Calculated properties

Calculations on PdPb4 (Ccce) (-0.5% uniaxial strain along [010]) with PBEsol yield a theoretical energy gap of 0.00 eV.
Calculations on Sc5Al2N7 (R-3m, #166) with PET-OMat-S (machine-learned potential) yield a bulk modulus B_0 of 203 GPa.
Calculations on InSn5 (F222, #22) with PET-OMat-S (machine-learned potential) yield a V/N of 28.2 Å³ per atom.
Calculations on Cd4As2Se (P-6m2) with MACE-MPA-0 (machine-learned potential) yield a V/N of 31.1 Å³ per atom.
With MACE-MPA-0 (machine-learned potential), we obtain for Ga4O (P-43m, #215) (remark: doubtful: it includes the strain energy of another functional's geometry) a formation enthalpy of -0.42 eV per atom.
Calculations on InGa2P3 (Cc) with PBE yield a V/N of 22.7 Å³ per atom.
Calculations on IrPt3Si4 (Pm, #6) with MACE-MPA-0 (machine-learned potential) yield a formation enthalpy of -0.71 eV per atom.
Calculations on MgHgIn4S8 (F-43m) (+1.5% biaxial strain in the (110) plane) with r2SCAN yield a V/N of 23.4 Å³ per atom.
Calculations on ZrSn3S8 (R-3m, #166) (under uniaxial strain of -2% in the [0001] direction) with PET-OMat-S (machine-learned potential) yield a strain energy of 2.228 meV/atom and a longitudinal stress in uniaxial tension (+) or compression (−) of -1.476 GPa.
Calculations on Mg2AsCl (R3m, #160) (-3% (0001) biaxial strain) with LAK yield a strain energy of 15.72 meV/atom and a ⟨σ_∥⟩ (tension positive) of -3.184 GPa.
With GLLB-SC, we obtain for tetragonal PbTiO3 (P4mm, #99) (ε = +3% along [001], all other strain components zero) a hole effective mass m_h* harmonically averaged over directions of 0.640 m_0.
Calculations on MgSnO2 (P4mm, #99) (keeping the CdSnO2 lattice) with rev-vdW-DF2 (remark: doubtful) yield a hole effective mass m_h* harmonically averaged over directions of 1.156 m_0.
Calculations on half-Heusler HfNiSi (-2.25% (001) biaxial strain) with GW (G0W0 from PBE) yield a theoretical energy gap of 1.20 eV.
Calculations on SrMgSe2 (R-3m, #166) (+1.5% (0001) biaxial strain) with PET-OMat-S+D3(BJ) (machine-learned potential) yield a wavenumber of the lowest-lying optical phonon at the Brillouin zone centre (negative if imaginary) of 120.0 cm-1.
Calculations on fluorite-type CoSi2 with PBEsol yield a DOS within ~0.2 eV of E_F of 0.338 states/eV per atom and a mean carrier speed at the Fermi energy of 7.527 10⁵ m/s.
Calculations on a nanosheet of Ti4SeS7 (uniaxial Δa/a_0 = +0.75%, with a the shortest lattice vector) with PBE yield a vacuum work function of 5.62 eV.